First-principles data

rev-vdW-DF2 predicts that Sc–ligand bond breaking in Sc(CH₃C(CH₂)CH₃)Br₂* to produce ScBr₂* + CH₃C(CH₂)CH₃* on the Al/Sc-terminated Al₃Sc(111) slab has a r(Sc···C) of the scissile bond in the transition structure of 3.37 Å, a magnitude of the imaginary vibrational wavenumber at the saddle point, slab kept rigid of 30 cm^-1, a Bader charge on the adsorbate in the transition state (net) of -0.96 e and a ZPE correction to the forward barrier of -0.07 eV.